{"compound": "bixbyite In2O3", "system": "Sn replacing In paired with Mg replacing In, charge +1, spin 1/2, on the In site with 6 O at a mean 2.18 Å and the In site with 6 O at a mean 2.19 Å, about C1 symmetry, nucleus: In with 6 O at 2.16 to 2.29 Å, 2.29 Å from the atom with the most spin", "method": "r²SCAN on HSE06 geometries", "indium-115 quadrupole coupling constant eQV_zz/h [MHz]": 156, "local spin population from Voronoi analysis [electrons]": -0.005}
{"compound": "InGaZnO4", "space_group": "P2/m", "system": "In vacancy defect paired with W replacing In, Ga and Zn ordered in rows, charge +1, spin 1/2, on the In site with 6 O at a mean 2.19 Å and the In site with 6 O at a mean 2.19 Å, about C1 symmetry, nucleus: In with 6 O at 2.07 to 2.47 Å, 4.05 Å from the atom with the most spin", "method": "DD-PBE0 on HSE06 geometries", "indium-115 quadrupole coupling constant eQV_zz/h [MHz]": -248, "local spin population from Voronoi analysis [electrons]": 0.000}